r²SCAN predicts that PtSi (#129) (remark: without LO-TO splitting) has a highest zone-center phonon of 394 cm⁻¹.

GGA-PBEsol gives CuAlF₆ (#148) (remark: without LO-TO splitting) a highest zone-center phonon of 603 cm⁻¹.

GGA-PBEsol gives MgWPd₆ (#123) (remark: without LO-TO splitting) a highest zone-center phonon of 262 cm⁻¹.

HSEsol predicts that Y2SeH4 (R-3m) (remark: without LO-TO splitting) has a highest zone-center phonon of 1255 cm⁻¹.

PET-MAD-S 1.6 (machine-learned potential) predicts that PNO (#9) (remark: without LO-TO splitting) has a highest zone-center phonon of 1262 cm⁻¹.

r²SCAN predicts that ordered Hf₁.₅Zr₀.₅Sn (#115) (under biaxial strain of -0.5% in the (001) plane) (remark: without LO-TO splitting) has a highest zone-center phonon of 235 cm⁻¹.

GGA-PBEsol gives RhNiAl₂ (#123) (remark: without LO-TO splitting) a highest zone-center phonon of 402 cm⁻¹.

SevenNet-l3i5 (machine-learned potential) gives Ag₈Al (#139) (+3% biaxial strain parallel to (110), zero out-of-plane strain) (remark: without LO-TO splitting) a highest zone-center phonon of 148 cm⁻¹.

PET-OMAD-S (machine-learned potential) gives ordered Ga₀.₇₅Al₀.₂₅P₀.₅Sb₀.₅ (#160) (uniaxial [112̄0] strain of +2.4%, laterally clamped) (remark: without LO-TO splitting) a highest zone-center phonon of 406 cm⁻¹.

HSE gives LaHg₃Al (#107) (under biaxial strain of -1% in the (001) plane) (remark: without LO-TO splitting) a highest zone-center phonon of 302 cm⁻¹.

PET-OMAD-S (machine-learned potential) predicts that InGa₄N₃As₂ (#160) (remark: without LO-TO splitting) has a highest zone-center phonon of 609 cm⁻¹.

GGA-PBEsol gives CaTiPt₂Al (#119) (remark: without LO-TO splitting) a highest zone-center phonon of 333 cm⁻¹.

GFN1-xTB (tight binding) gives In₄GaAlP₆ (#156) (remark: without LO-TO splitting) a highest zone-center phonon of 384 cm⁻¹.

r²SCAN gives Sc₃As₂ (#166) (remark: without LO-TO splitting) a highest zone-center phonon of 342 cm⁻¹.

GGA-PBEsol gives YScPtPd (#216) (remark: without LO-TO splitting) a highest zone-center phonon of 211 cm⁻¹.

GGA-PBEsol gives InGa2AlP4 (Cm) (remark: without LO-TO splitting) a highest zone-center phonon of 428 cm⁻¹.

GGA-PBEsol predicts that V₂CGe (#166) (remark: without LO-TO splitting) has a highest zone-center phonon of 736 cm⁻¹.

GGA-PBEsol predicts that CaPdZnGa (R3m) (remark: without LO-TO splitting) has a highest zone-center phonon of 218 cm⁻¹.

SevenNet-0 (machine-learned potential) gives HfCo₃Al₂ (#123) (remark: without LO-TO splitting) a highest zone-center phonon of 356 cm⁻¹.

rVV10 predicts that ScBi₃Se₄Te₂ (#8) (remark: without LO-TO splitting) has a highest zone-center phonon of 209 cm⁻¹.

PET-OMat-S (machine-learned potential) gives Ba₂AuIn₃ (#8) (at a pressure of 8 GPa) (remark: without LO-TO splitting) a highest zone-center phonon of 163 cm⁻¹.

r²SCAN+rVV10 predicts that SnZnTe₂ (#156) (remark: without LO-TO splitting) has a highest zone-center phonon of 212 cm⁻¹.

GGA-PBEsol gives Pd₄CuAl₃ (#123) (remark: without LO-TO splitting) a highest zone-center phonon of 316 cm⁻¹.

PET-OMat-S (machine-learned potential) predicts that Mn2FeCoAl8 (I4/mmm) (remark: without LO-TO splitting) has a highest zone-center phonon of 421 cm⁻¹.